Within r²SCAN+rVV10, monoclinic Fe2NiAs2Te4 (space group P21/c) is found to have a maximum local magnetic moment of 0.74 Bohr magnetons, a spontaneous magnetization of 0.00 T and a lowest energy among non-FM spin configurations, referenced to FM of -50 meV per magnetic atom.

Cd dissolved in Ag at 450°C under +0.4 GPa was studied in LDA (remark: positive pressure is hydrostatic tension), where its solute-induced relaxation volume equals 2.52 Å3, its hopping attempt frequency equals 1.91 THz, its solute diffusion activation energy equals 1.87 eV and its solute diffusion coefficient as log₁₀ D (D in cm²/s) equals -14.89.

Within a fit to the RPA's screening (on r²SCAN's bands), orthorhombic SnHfO4 (space group Cmmm) is found to have a screening wavenumber of 1.45 Å⁻¹.

Within r²SCAN, Sm2SeF4 (space group R-3m) (remark: 4f moments left out) is found to have a total magnetic moment per atom of 0.00 μB/atom.

rhombohedral MoWO6 (space group R3) was studied in r²SCAN+U, where its formation energy from the elements equals -2.03 eV atom⁻¹.

Within DD-r²SCANH with spin-orbit coupling, monoclinic BaBr2·2H2O (space group C2/c) is found to have a calculated bandgap of 7.18 eV.

Within r²SCAN+rVV10, tetragonal Be4SbTe2I (space group I-42m) is found to have a mass density of 4.87 g/cm3, an energy relative to competing phases of 109 meV per atom and a cohesive energy of the solid of 3.34 eV atom⁻¹.

Within HSE06 with PBE spin-orbit shift and PBE potential alignment, the anion-first junction between CdS and underlying Ga3InAs3Sb held at −1.5% strain (remark: positive if it keeps its carrier in the second material) is found to have a valence-band offset ΔEv of 1.29 eV and a conduction-band offset ΔEc of 0.374 eV.